At the PBEsol level, CsPbBr3 (cesium lead bromide) (P4/mbm, #127) shows an electron effective mass of 0.21 mₑ.
At the mBJ level, zinc-blende BeS (F-43m, #216) (+1.5% biaxial strain in the (111) plane) shows an electron effective mass of 0.41 mₑ.
At the PET-OMat-S (machine-learned potential) level, Mg2HfZrRh2Ga2 (P-4m2) shows a GH of 36.99 GPa, an E_Hill of 100.3 GPa, a C11 of 182.3 GPa, a C12 of 55.84 GPa, a C13 of 105.8 GPa and a C33 of 144.8 GPa.
According to PBEsol, intermetallic Ti7In4 (R-3m, #166) has a DOS within ~0.4 eV of EF of 1.351 states/eV per atom, a spin polarisation of the electronic states near the Fermi level of -1.28 % and a maximum spin magnetic moment on a single atom of 0.135 Bohr magnetons.